First-principles data

Calculations on an α-In2Se3-type monolayer of In2Se2Te (Se-In-Se-In-Te from the bottom) (the polar form is the one with its fourfold metal below, in a form with sixfold metals and the middle anion off-centre, on its own relaxed lattice) with r²SCAN+rVV10 (remark: not checked against measurements; rough, as the gap is nearly or fully closed) yield an energy relative to the polar form of 38.77 meV per 5-atom cell. With r²SCAN+rVV10, we obtain for the CoAl(110)/wz-Ga₀.₆₇Sc₀.₃₃N(0001)/CoAl(110) stack in short circuit (8 cation layers, chemically ordered alloy with zigzag chains of the minority cation, CsCl-structured CoAl strained to fit the film, sharp single-domain model, layers numbered in the direction of the polarization) (remark: not checked against measurements; the electrode is strained by up to 6.6%) a mean cation Bader charge in cation plane 7 of 1.69 e and a mean cation Bader charge in cation plane 8 of 1.41 e. Calculations on Mg at the Ga position complexed with a Li interstitial defect in gallium(III) nitride (charge 0, atom: N with 1 Li at 1.94 Å, 3 Ga at 1.94 to 1.95 Å and 1 Mg at 2.11 Å, 1.9 Å from the defect) with r2SCAN yield a Bader charge of N (ground state) of -1.76 e and a change in the Bader charge of N (from the perfect crystal) of -0.15 e. Calculations on a surface Ir atom (bonded to 9 Ir, and to N of the adsorbate; 0.1 Å above the adsorbate-free surface's top heavy atom) beside intact adsorbed MeNH2 on clean Ir(111) (θ = 0.98 nm⁻²) with PBEsol ΔSCF on r²SCAN+rVV10 geometries (remark: its lab check passed, but had no case like this) yield a core-level Ir 4f7/2 binding energy (from the Fermi level, calibrated to one measured line) of 60.73 eV and a core-level Ir 4f7/2 binding-energy shift (relative to the substrate's own line) of -0.08 eV. Calculations on the band of the bend of CH bonded to two C (the 6th highest in wavenumber of 9 such; one mode per cell) at the reacting site after the step O-H* + SiPh(OMe)3 → O-SiPh(OMe)2* + MeOH on hydroxylated α-Al₂O₃(0001) (15.3 bridging OH/nm²) (cell area 1.4 nm²) with r²SCAN+rVV10 (remark: not checked against measurements; the product may have lower forms) yield an infrared intensity (per cell, field normal to the surface) of 0.6 km/mol. With HSE06 (relaxed in HSE06), we obtain for interstitial O in amorphous Ga-Zn oxide (Ga:Zn = 1:2) (at a site where it rests at charge 0 as a peroxide ion, with O bonded to Zn at 1.97 Å, Ga at 2.21 Å, Zn at 2.24 Å, and O bonded to Zn at 1.93 Å, Zn at 2.00 Å) (remark: a learned potential made the glass; not checked against measurements, and a related check on crystals missed; one site in one model; includes a lasting rearrangement of the glass) a transition level above valence band (0/-2) of 1.25 eV. Calculations on Pca2₁ ZrO₂ with 6.25% In on cation sites, compensated by vacancies on 1.56% of O sites ((001) film with εxx = εyy = +2% in the film plane, one Zr₃₀In₂O₆₃ SQS supercell, all polar units switched together via the tetragonal phase) with PBEsol (remark: not checked against measurements; the tetragonal structure is no minimum here, so the path may pass by others) yield an energy of the reversed state relative to the start, with the dopants left in place of 2.5 meV per formula unit and a spontaneous polarization (half the charge switched along c) of 43.0 μC/cm². With r²SCAN+rVV10, we obtain for the band of the antisymmetric C-H stretch of CH3 bonded to C (4 modes per cell) at the reacting site after the step O-SiMe3* + SiH2(NEt2)2 → O-SiH2(NEt2)* + SiMe3(NEt2) (earlier: SiMe3(NMe2) binds at O-H and loses NMe2 as HNMe2) on (101)-oriented alpha-cristobalite SiO₂ with 4.9 Q3 Si-OH surface sites per nm² (cell area 1.6 nm²) (remark: not checked against measurements; the product may have lower forms) an infrared intensity (per cell, field normal to the surface) of 24 km/mol. Calculations on Al(CH₃)₃ on Cp-covered Al₃Sc(111) (mixed Al/Sc termination, initially 3.0 Cp ligands per nm²) (surface cell area 2.03 nm²) with rev-vdW-DF2 (remark: the surface itself rearranges; may include a further rebuilding of the surface) yield a longest Al-C bond length within the adsorbate of 1.98 Å. With rev-vdW-DF2, we obtain for SiH3N(CH3)2 adsorbed on Si-terminated TaSi2(10-12) precovered with 7.9 CH3O per nm² (1.53 nm² cell) (remark: the surface itself rearranges; the layer rearranges into a lower form than its reference; an adsorbed state may be short-lived; it may split as it lands; the layer has a lower arrangement that the search missed; the search may have missed a lower arrangement of the layer; may include a further rebuilding of the surface) a net Bader charge on the adsorbate of 0.01 e, a work function change on adsorption of -0.07 eV and a highest harmonic wavenumber of the adsorbate of 2998 cm-1. Calculations on the band of the antisymmetric C-H stretch of CH3 bonded to N (the higher in wavenumber of 2 such; 3 modes per cell) at the reacting site after the step O-H* + Hf(NMe2)4 → O-Hf(NMe2)3* + HNMe2 on Si₀.₅Ge₀.₅(100) surface with OH on the dimer Si and H on the dimer Ge, in a zigzag pattern along each row (cell area 1.2 nm²) with rev-vdW-DF2 (remark: not checked against measurements; one random arrangement of the alloy; the product may have lower forms) yield an infrared intensity (per cell, field normal to the surface) of 6.1 km/mol. With r2SCAN, we obtain for selenium on the nitrogen sublattice at a threading screw dislocation with b = [0001] in aluminium nitride (space group P6₃mc) (b = [0001], line direction [0001], lowest-energy core found, one defect every 10.0 Å along the line) a distance from Se to its nearest atom (in the bulk, charge +1) of 2.28 Å and a Löwdin charge of Se (in the bulk, charge +1) of -0.15 e. With harmonic transition-state theory on rev-vdW-DF2, we obtain for hydrogen loss from adsorbed CH₃CH₂CH₂ (CH₃CH₂CH₂* → CH₃CHCH₂* + H*) on the Mo/Si-terminated (110) slab of tetragonal MoSi₂ (remark: this method missed its lab check on barriers) a log10 of the forward rate constant in s⁻¹ (200 °C) of 4.7, a log10 of the forward rate constant in s⁻¹ (300 °C) of 6.4, a log10 of the forward rate constant in s⁻¹ (400 °C) of 7.5 and a log10 of the backward rate constant in s⁻¹ (300 °C, per site at unit coverages) of 4.3. Calculations on a single Bi adatom on clean GaAs(110) (non-reacted adsorption configuration) with PBEsol (remark: the same calculation in r2SCAN+rVV10 missed its lab check) yield a binding energy against the free atom (positive if bound) of 2.13 eV. With r²SCAN+rVV10, we obtain for Mg/Ti co-substituted wurtzite AlN with cation-site fractions of 16.7% Mg and 16.7% Ti ((0001) film, -2% biaxial strain, Al₃₂Mg₈Ti₈N₄₈ SQS cell, homogeneous polarization switching via the h-BN-like structure) a mean travel of the anions relative to the cations of 1.232 Å and an effective charge of an anion over its travel of -2.94 e. Calculations on anatase TiO₂ co-doped with 3 Sb and 1 Li on Ti sites per 16 formula units (lowest-energy configuration found, zero stress, space group C2) with r²SCAN+rVV10 (remark: not checked against measurements) yield an effective coordination number of Sb of 6, a largest displacement of Sb from its ideal site of 0.04 Å, a mean bond length of Li of 2.071 Å, a shortest bond of Li of 2.029 Å, an effective coordination number of Li of 5.7 and a largest displacement of Li from its ideal site of 0.00 Å. Calculations on the aqueous conversion of [Y(C2H4NO2)2(H2O)4]⁺ (dodecahedral, singlet, ligand bound by 2 amine N and 2 carboxyl O) to [Y(C2H4NO2)(C2H5NO2)(OH)(H2O)4]⁺ (square antiprismatic, singlet, ligand bound by 1 amine N and 2 carboxyl O, protonated at amine N) (balanced by liquid water; ligand, in any protonation state: glycinate) with LC-ωPBE-D3(BJ)/SMD//B3LYP-D4 with no outer waters (remark: not checked against measurements) yield a standard Gibbs energy change at 25 °C of 22.5 kJ/mol. With DD-RSH-CAM, we obtain for interstitial Al in HfO2 (space group Pca21) (remark: a lower state may be missing; this method missed its lab check) a transition level above valence band (-1/-3) of 6.20 eV and a transition level below conduction band (-1/-3) of 0.92 eV. With HSE06 on r²SCAN geometries, we obtain for an In atom (bonded to 5 O; 3.62 Å from the defect) at interstitial H (charge -1; as a hydroxyl; nearest metals Zn at 2.3 Å, Zn at 2.5 Å, In at 2.8 Å, Zn at 3.3 Å and In at 3.3 Å) in amorphous In-Zn-O with In:Zn = 1:1 (remark: such values missed their lab check, which had only other elements; a learned potential made the glass; it may ionize in a larger cell; metals trap two of the electrons, and in HSE06 such forms are almost never as stable as charge +1) a quadrupole coupling C_Q of ¹¹⁵In of -390 MHz. Calculations on As interstitial migration in C-type yttrium(III) oxide (path: the lowest for long-range travel, charge +3) with PBEsol (remark: not checked against measurements) yield a lowest principal value of the saddle's elastic dipole less the ground state's orientation average (positive if it expands the crystal) of -1.0 eV, a middle principal value of the saddle's elastic dipole less the ground state's orientation average (positive if it expands the crystal) of 5.3 eV and a highest principal value of the saddle's elastic dipole less the ground state's orientation average (positive if it expands the crystal) of 13.2 eV. Calculations on a Cl atom (in Cl4Hf; bonded to Hf; Cl-Hf 2.37 Å) of reacted HfCl4 (turned into Cl4H2HfS (with H2S from the slab, on S and Zn)) on zinc-blende ZnS(110) at 1 ML H₂S (one per top Zn), a third of it split into SH and H (θ = 0.82 nm⁻²) with r²SCAN ΔSCF on r²SCAN+rVV10 geometries (remark: not checked against measurements; the surface is metastable, as it has a lower form; other products may be lower) yield a core-level Cl 2p3/2 binding-energy shift (relative to Cl bonded to Hf in gaseous HfCl4) of -2.25 eV, an initial-state part of the Cl 2p3/2 shift (relative to Cl bonded to Hf in gaseous HfCl4) of -0.90 eV and a final-state (screening) part of the Cl 2p3/2 shift (relative to Cl bonded to Hf in gaseous HfCl4) of -1.35 eV. With HSE06 ΔSCF on r²SCAN+rVV10 geometries, we obtain for a C atom (bonded to H, 2 C and Hf; one of 5 alike) of intact adsorbed HfCp(NMe2)3 on bare Cu2O(111) (coverage 0.81 per nm²) (remark: not checked against measurements; another termination may be more stable; the surface is metastable, as it has a lower form; partly dissociated, with a bond stretched by over 18%; less sure, as electrons probably drifted into a level that the hole pulls down) a core-level C 1s binding-energy shift (relative to C bonded to H, 2 C and Hf in gaseous HfCp(NMe2)3) of 0.31 eV. With rev-vdW-DF2, we obtain for S at a subsurface interstitial site of the Si-terminated C49-TiSi₂(021) surface (axes a < c < b, 1.2 S atoms/nm², most stable site 2.37 to 4.73 Å deep) (remark: the real surface would probably be partly covered by its own adatoms; metastable, as a structure with a displaced host atom lies over 1 eV lower) a vibrational frequency of S in the fixed host (lowest of three modes) of 262 cm⁻¹, a vibrational frequency of S in the fixed host (middle of three modes) of 417 cm⁻¹ and a vibrational frequency of S in the fixed host (highest of three modes) of 439 cm⁻¹. Calculations on O vacancy with added H near the amorphous SiO₂/amorphous InGaZnO₄ interface (model 2) (within non-crystalline InGaZnO₄, 3.2 Å from interface no. 1) with HSE06 (remark: one site in one model; the defect moves or rebonds away from this site; an unsure charge correction; a lower structure may be missing; the passivant doesn't stay bonded at the defect; includes a wider rearrangement of the stack; not checked against measurements) yield a binding energy (positive if bound) relative to interstitial H 5.0 Å into the amorphous InGaZnO4 (Fermi level at the VBM of amorphous InGaZnO4) of -0.01 eV, a binding energy (positive if bound) relative to interstitial H 5.0 Å into the amorphous InGaZnO4 (Fermi level at mid-gap of amorphous InGaZnO4) of -0.01 eV and a binding energy (positive if bound) relative to interstitial H 5.0 Å into the amorphous InGaZnO4 (Fermi level at the CBM of amorphous InGaZnO4) of -0.01 eV.